Calculated properties

Calculations on CsRe2P2 (space group I4/mmm) with DFT (r2SCAN) yield a net moment of 0.11 μB per atom.